Task: estimate the r2SCAN result for rhombohedral Ag3AuS2 (R32, #155).
Answer: elastic constant (C11) 65.9 GPa, elastic constant (C12) 51.1 GPa, elastic constant (C13) 34.6 GPa, elastic constant (C33) 59.4 GPa, elastic constant (C44) 1.8 GPa and elastic constant (C14) -1.3 GPa

Q: What does r²SCAN+rVV10 give for monoclinic CH4LiO3P (P2_1/c, #14)?
A: The elastic constant (C11) is 31.8 GPa, the elastic constant (C12) is 12.8 GPa, the elastic constant (C13) is 9.0 GPa, the elastic constant (C22) is 44.3 GPa, the elastic constant (C23) is 18.7 GPa and the elastic constant (C33) is 30.9 GPa.